Simulation summary

At the r2SCAN+rVV10 level, GeBi2Se4 in #166 shows a lattice constant a of 4.089 Å and a lattice constant c of 39.22 Å.

At the DFT-LDA level, a 2D form of AlPS4 in #12 (3-layer stack) shows an ionization energy of 6.28 eV.

According to r2SCAN meta-GGA, Ti2V2C3N in #166 has a lattice constant a of 2.978 Å and a lattice constant c of 29.15 Å.

According to HSEsol, Ti6CuGa2 in #189 has a computed band gap of 0.00 eV.

According to r2SCAN meta-GGA, a neutral As-on-In antisite defect in InGaAl4As6 in #156 (cell size N_atoms = 48) has a mean outward shift of the defect site's first shell of neighbours of 0.019 Å and a largest shift of a host atom of 0.111 Å.

At the HSE06 hybrid DFT level, ScO(11-20) in #166 (9.8 Å thin film) (remark: doubtful: it includes the strain energy of another functional's geometry) shows a surface energy of 1.14 J/m2.

At the HSE06 hybrid DFT level, substitutional Cd on the Al site in Nb4AlC2 in #63 (1 in every 4 substituted) shows a substitution energy of 1.76 eV.

At the r2SCAN meta-GGA level, a neutral Ag-on-Pt antisite defect (site 4 of 4) in Y2Pt9Ag in #123 (24-atom host supercell, chemical potentials taken from the elemental phases) (remark: doubtful: it includes the strain energy of another functional's geometry) shows a formation energy of 0.29 eV.

At the r2SCAN meta-GGA level, the neutral Cu self-interstitial in BaCuZn2 in #166 (cell size N_atoms = 32) shows a largest shift of a host atom of 1.113 Å.

At the HSEsol level, the (110) surface of Fr2Se in Fm-3m (11.9 Å film) shows an electron affinity of 1.60 eV.

At the DFT-LDA level, Cs2BaCd2O4 in C2/m (remark: doubtful) shows a hole mass (harmonic mean over directions) of 1.957 m_e.

At the r2SCAN+D3(BJ) level, a sheet of Al2Se5 in C2/m (1 layer) shows a mean electron effective mass of 0.32 m_e.

According to rVV10, a sheet of ZnPSeS2 in C2/m (1 layer) has a computed band gap of 1.65 eV.

According to DFT (PBEsol), CuAl5 in #123 has a computed band gap of 0.00 eV.

According to HISS, MgLa2Y(100) in #12 (5.2 Å thin film) has a computed band gap of 0.00 eV.

According to HSE06 hybrid DFT, La2WN4(001) in #70 (9.8 Å thin film) has a mean distance to the nearest neighbour of 2.022 Å, a distance between the film's outermost nuclei of 8.185 Å and a shortest distance between two atoms of 1.855 Å.

According to SCAN+rVV10, a neutral missing Mg atom (site 1 of 2) in Mg4Ta3TiN8 in #166 (cell size N_atoms = 32) has a density of states within about 0.4 eV of the Fermi level of 0.231 states/eV per atom.

At the HSE06 hybrid DFT level, Y7ScSi8 in C2/m (close pair) shows a density of states within about 0.4 eV of the Fermi level of 0.409 states/eV per atom.

At the r2SCAN+D3(BJ) level, substitutional Ge on the Ga site in In5GaTeSe5 in #156 (1 in every 4 substituted) (remark: doubtful: the moment doesn't fit the electron count, so bands are partly filled on this k-mesh) shows a net spin moment of the cell of 0.556 μB and a largest spin moment on one atom of 0.111 μB.

According to HSE06 hybrid DFT, a (110)-oriented film of Fe5O8 (≈10-Å-thick layer) (remark: doubtful) has an electron affinity of 4.78 eV.

According to HSE06 hybrid DFT, a neutral missing Pd atom (next to 4 Bi and 8 Pd) in MnPd6Bi in #123 (cell size N_atoms = 32) has a density of states within about 0.4 eV of the Fermi level of 0.388 states/eV per atom, a spin polarisation near the Fermi level of -5.44 %, a net spin moment of the cell of 19.05 μB and a largest spin moment on one atom of 4.506 μB.

According to HSE06 hybrid DFT, a (101) film of Mg3Zr4 (about 9 Å thick ({771} on the underlying cubic axes)) has a work function of 3.35 eV.

At the r2SCAN meta-GGA level, LuLi3Ag2 in C2/m (remark: doubtful) shows a volume of 19.1 Å³/atom.

According to r2SCAN+D3(BJ), a 2D form of ordered MoS1.4Se0.2Te0.4 in #8 (1-layer slab) has a mean distance to the nearest neighbour of 2.446 Å, a height between the outermost atoms of 4.014 Å, a lattice constant a of 3.256 Å and a lattice constant b of 28.00 Å.